{"formula": "AlInSbBi", "sg": "Pmm2", "xc": "optB88-vdW", "volume [Å³/atom]": 30.1}
{"formula": "Hf3ZrTi2N6", "sg": "Pm", "xc": "DFT-PBE", "lattice constant a [Å]": 5.466, "lattice constant b [Å]": 3.161, "lattice constant c [Å]": 7.729}
{"formula": "MnZn", "sg": "Pm-3m", "case": "(110) surface, 4.2 Å film", "xc": "DFT (LDA)", "work function [eV]": 4.56}
{"formula": "hafnium titanate(0 0 1)", "sg": "P4̄2₁m", "case": "12.3 Å film", "xc": "DFT-PBEsol", "electron affinity [eV]": 2.74}
{"formula": "silver metagermanate(1 0 0)", "sg": "Pmmn", "case": "9.1 Å film", "measured": "bulk Ag2GeO3 (phase not stated): band gap 1.8 eV", "xc": "DFT-PBEsol", "calculated band gap [eV]": 0.00}
{"formula": "Sn₂CuPt", "sg": "Pnnm", "xc": "DFT-PBEsol", "density of states within about 0.2 eV of the Fermi level [states/eV per atom]": 0.373}
{"formula": "Sc₄CN₃", "sg": "Pm3̄m", "xc": "DFT-PBEsol", "density [g/cm³]": 4.225, "mean distance to the nearest neighbour [Å]": 2.256, "lattice constant a [Å]": 4.513, "mean distance from N to its 6 nearest neighbours [Å]": 2.256, "mean distance from C to its 6 nearest neighbours [Å]": 2.256}
{"formula": "InSc₄Gd₃O₁₂", "sg": "P3m1", "xc": "MACE-MPA-0 (machine-learned potential)", "remark": "doubtful: the cell and its end members may not have kept one structure", "energy of mixing from GdScO3 and ScInO3 in the P-3m1 structure [meV/atom]": 5.655}
{"formula": "YLa₃O₆", "sg": "P3m1", "xc": "HSEsol", "calculated widest gap near the Fermi level [eV]": 5.338, "calculated gap between filled and empty levels [eV]": 5.338}
{"formula": "CsRb3H4", "sg": "Pm-3m", "case": "neutral Cs-on-Rb antisite, 32-atom cell", "xc": "PBE0@PBE", "calculated widest gap near the Fermi level [eV]": 3.980, "calculated gap between filled and empty levels [eV]": 3.980}
{"formula": "SiAl₂", "sg": "P3̄m1", "xc": "DFT-PBE", "volume [Å³/atom]": 15.7}
{"formula": "chromium tribromide", "sg": "R3̄", "case": "two-dimensional crystal, 2 layers", "xc": "r²SCAN+rVV10", "largest spin moment on one atom [μB]": 3.043}